Simulation summary

K2MoCl6 (I4/mmm, No. 139)
functional: r²SCAN+rVV10
density: 2.77 g/cm³
cohesive energy: 3.49 eV/atom